Simulation summary

When Cr3Pt (space group Pm-3m) is calculated with DFT (PBEsol), the crystallographic density Dx is 11.88 g/cc, the mean nearest-neighbour distance is 2.589 Å, the cell length a is 3.661 Å and the mean distance d_avg of the 12 nearest atoms from the Cr site is 2.589 Å.
We ran DFT (r2SCAN) on Nb2Ti3N5 (space group P-6m2) and found that its crystallographic density Dx is 6.459 g/cc, its mean nearest-neighbour distance is 2.177 Å, its cell length a is 2.924 Å, its lattice parameter c is 13.87 Å and its mean distance d_avg of the 6 nearest atoms from the Ti site is 2.173 Å.